## DyAsTe (Pnma)
DFT (r2SCAN) results
mean Bader basin volume (Dy): 16.7 Å³
mean Bader basin volume (As): 24.4 Å³
mean Bader basin volume (Te): 34.5 Å³

## CaGa2S4 (Cccm)
DFT (r2SCAN) results
electrons per atom (filled shells, Ga 4s): 0.9
band centre from the valence band top (filled shells, Ga 4s): -7.02 eV
electrons per atom (filled shells, Ga 4p): 1.7
electrons per atom (filled shells, S 3p): 4.8
band centre from the valence band top (filled shells, S 3p): -1.99 eV

## LiScVCl6 (P-31c)
r2SCAN+U results
site moments (V): 2.48 μB

## Nb2AuC (R-3m)
DFT (r2SCAN) results
permittivity at 633 nm (ε1): 0.28
permittivity at 633 nm (ε2): 17

## SrMgCu2Ga2 (P-3m1)
DFT (r2SCAN) results
mean Bader basin volume (Sr): 20.6 Å³
mean Bader basin volume (Mg): 5.8 Å³
mean Bader basin volume (Cu): 21.1 Å³
mean Bader basin volume (Ga): 24.2 Å³

## ThS2 (Fm-3m)
hybrid DFT (HSE06) results
calculated least direct gap: 3.36 eV
calculated band gap with spin-orbit coupling: 3.34 eV
calculated least direct gap with spin-orbit coupling: 3.35 eV

## Na2PbUBr8 (P2/m)
r2SCAN+U results
formation energy: -1.52 eV per atom

## KSnP (R3m)
r2SCAN+rVV10 shifted to the HSE06 gap results
refractive index at long wavelengths: 2.86
electronic permittivity: 8.21
refractive index at 589 nm: 3.46
birefringence at long wavelengths: 0.360
birefringence at 589 nm: 0.540
onset of direct absorption at 1 per μm: 1.83 eV